DFT results

r²SCAN gives Zn transport along the Σ9 (221) symmetric [1-10]-tilt grain boundary in face-centered cubic Al (remark: this method missed its lab check) a segregation energy referenced to the solute's lowest-energy site in bulk Al (negative values favor segregation) of -0.15 eV.